{"formula": "CrB-type calcium monosilicide", "xc": "DFT-r2SCAN", "percent change of axes for 1 percent of volume (a)": 0.35, "percent change of axes for 1 percent of volume (b)": 0.37, "percent change of axes for 1 percent of volume (c)": 0.28}
{"formula": "InS", "sg": "Pnnm", "xc": "DFT-r2SCAN", "percent change of axes for 1 percent of volume (a)": 1.00, "percent change of axes for 1 percent of volume (b)": -0.06, "percent change of axes for 1 percent of volume (c)": 0.06}
{"formula": "ClO3SeSm", "sg": "Pnma", "xc": "DFT-r2SCAN", "percent change of axes for 1 percent of volume (a)": 0.96, "percent change of axes for 1 percent of volume (b)": 0.13, "percent change of axes for 1 percent of volume (c)": -0.09}
{"formula": "B19 MoPt", "xc": "DFT-r2SCAN", "percent change of axes for 1 percent of volume (a)": 0.31, "percent change of axes for 1 percent of volume (b)": 0.33, "percent change of axes for 1 percent of volume (c)": 0.36}
{"formula": "Ti", "sg": "P6/mmm", "xc": "DFT-r2SCAN", "percent change of axes for 1 percent of volume (a)": 0.42, "percent change of axes for 1 percent of volume (c)": 0.17}
{"formula": "Cu4Sc3Si4", "sg": "Immm", "xc": "DFT-r2SCAN", "percent change of axes for 1 percent of volume (a)": 0.33, "percent change of axes for 1 percent of volume (b)": 0.34, "percent change of axes for 1 percent of volume (c)": 0.33}
{"formula": "Sr2GeO4", "sg": "Fddd", "xc": "DFT-r2SCAN", "percent change of axes for 1 percent of volume (a)": 0.32, "percent change of axes for 1 percent of volume (b)": 0.44, "percent change of axes for 1 percent of volume (c)": 0.23}
{"formula": "Ba3In4O9", "sg": "R32", "xc": "DFT-r2SCAN", "percent change of axes for 1 percent of volume (a)": 0.34, "percent change of axes for 1 percent of volume (c)": 0.33}
{"formula": "Al3C4Zr2", "sg": "P6_3/mmc", "xc": "DFT-r2SCAN", "percent change of axes for 1 percent of volume (a)": 0.31, "percent change of axes for 1 percent of volume (c)": 0.39}
{"formula": "BaF2O7Si2Y2", "sg": "P-1", "xc": "DFT-r2SCAN", "percent change of axes for 1 percent of volume (a)": 0.51, "percent change of axes for 1 percent of volume (b)": 0.22, "percent change of axes for 1 percent of volume (c)": 0.12}
{"formula": "BiMnO5V", "sg": "P-1", "xc": "r²SCAN+U", "percent change of axes for 1 percent of volume (a)": 0.33, "percent change of axes for 1 percent of volume (b)": 0.29, "percent change of axes for 1 percent of volume (c)": 0.35}
{"formula": "Ca2ZnO3", "sg": "Cmc21", "xc": "DFT-r2SCAN", "percent change of axes for 1 percent of volume (a)": 0.32, "percent change of axes for 1 percent of volume (b)": 0.19, "percent change of axes for 1 percent of volume (c)": 0.49}
{"formula": "alpha-GeTe", "sg": "R3m", "xc": "r²SCAN+rVV10", "percent change of axes for 1 percent of volume (a)": 0.17, "percent change of axes for 1 percent of volume (c)": 0.66}
{"formula": "N2Sc3", "sg": "P-3m1", "xc": "DFT-r2SCAN", "percent change of axes for 1 percent of volume (a)": 0.29, "percent change of axes for 1 percent of volume (c)": 0.43}
{"formula": "PbTi2O6", "sg": "C2/m", "xc": "DFT-r2SCAN", "percent change of axes for 1 percent of volume (a)": 0.36, "percent change of axes for 1 percent of volume (b)": 0.23, "percent change of axes for 1 percent of volume (c)": 0.41}
{"formula": "beta-PbO", "sg": "Pbcm", "xc": "r²SCAN+rVV10", "percent change of axes for 1 percent of volume (a)": 0.58, "percent change of axes for 1 percent of volume (b)": 0.38, "percent change of axes for 1 percent of volume (c)": 0.04}
{"formula": "K3Mn2Cl7", "sg": "I4/mmm", "xc": "r²SCAN+U+rVV10", "percent change of axes for 1 percent of volume (a)": 0.33, "percent change of axes for 1 percent of volume (c)": 0.33}
{"formula": "Ba3AgSbO6", "sg": "R-3c", "xc": "DFT-r2SCAN", "percent change of axes for 1 percent of volume (a)": 0.35, "percent change of axes for 1 percent of volume (c)": 0.30}
{"formula": "CaTeO4", "sg": "Pbcn", "xc": "DFT-r2SCAN", "percent change of axes for 1 percent of volume (a)": 0.56, "percent change of axes for 1 percent of volume (b)": 0.24, "percent change of axes for 1 percent of volume (c)": 0.20}
{"formula": "Ca5FeO18Si6", "sg": "P-1", "xc": "r²SCAN+U", "percent change of axes for 1 percent of volume (a)": 0.24, "percent change of axes for 1 percent of volume (b)": 0.37, "percent change of axes for 1 percent of volume (c)": 0.39}
{"formula": "Yb4Mg3H14", "sg": "P-62m", "xc": "DFT-r2SCAN", "percent change of axes for 1 percent of volume (a)": 0.31, "percent change of axes for 1 percent of volume (c)": 0.38}
{"formula": "NO6Ta3", "sg": "Cm", "xc": "DFT-r2SCAN", "percent change of axes for 1 percent of volume (a)": 0.35, "percent change of axes for 1 percent of volume (b)": 0.31, "percent change of axes for 1 percent of volume (c)": 0.36}
{"formula": "perovskite yttrium orthoscandate", "xc": "DFT-r2SCAN", "percent change of axes for 1 percent of volume (a)": 0.22, "percent change of axes for 1 percent of volume (b)": 0.47, "percent change of axes for 1 percent of volume (c)": 0.31}
{"formula": "CuGaMg2S4", "sg": "I-42m", "xc": "DFT-r2SCAN", "percent change of axes for 1 percent of volume (a)": 0.36, "percent change of axes for 1 percent of volume (c)": 0.29}